DFT results

Crystal  Space group  System  Theory  Remark  Result
Si₂N₂O  Cmc2₁, #36  Al_{Si}-Hᵢ pair, charge 0, C1 symmetry  RPBE at r2SCAN's lattice  -  bond length H-N (at the defect) 1.036 Å; distance H···O (to the nearest acceptor that the defect's H faces) 2.479 Å
zircon-type HfSiO₄  -  N_{O}-Hᵢ pair, charge 0, C1 symmetry  PBEsol at r2SCAN's lattice  -  bond length H-N (at the defect) 1.041 Å; distance H···O (to the nearest acceptor that the defect's H faces) 2.077 Å
wurtzite AlN  P63mc  interstitial H next to interstitial N, charge 0, C1 symmetry  RPBE at r2SCAN's lattice  -  bond length H-N (at the defect) 1.033 Å; distance H···N (to the nearest acceptor that the defect's H faces) 2.126 Å
β-Si3N4  P63/m  Mg on Si's site next to interstitial H, charge -1, C1 symmetry  RPBE at r2SCAN's lattice  further local modes may be missing  bond length H-N (at the defect) 1.052 Å; distance H···N (to the nearest acceptor that the defect's H faces) 1.724 Å
wurtzite GaN  -  B_{Ga}-Hᵢ pair, charge +1, Cs symmetry  HSE06 at r2SCAN's lattice  -  bond length H-N (at the defect) 1.009 Å; distance H···N (to the nearest acceptor that the defect's H faces) 2.385 Å; mean distance from B to 3 N neighbours (for the defect's B) 1.524 Å